Cs4PF in Pmn21, no. 31 was studied in DFT-PBE, where its calculated energy band gap equals 0.00 eV.

Within MACE-MPA-0 (machine-learned potential), HfZrTiSiO8 in I-4m2, no. 119 is found to have a C44 of 46.92 GPa, a highest phonon frequency at q = 0 for the cell used in the calculation of 909.1 cm^-1, a mixing energy relative to Hf2TiSiO8 and Zr2TiSiO8 in the I-4m2 structure of 3.065 meV/atom, a Voigt-Reuss-Hill Poisson ratio ν_VRH of 0.345, an isotropic aggregate V_P of 7.257 km/s and an isotropic aggregate V_S of 3.532 km/s.

S in P3221, no. 154 was studied in PBE+D3(BJ), where its average electron effective mass equals 1.25 m₀.

A W atom occupying a Ta lattice site in TaAl3 in Cmmm, no. 65 (1 of 9 replaced) was studied in DFT-r2SCAN, where its energy of substitution equals 0.64 eV.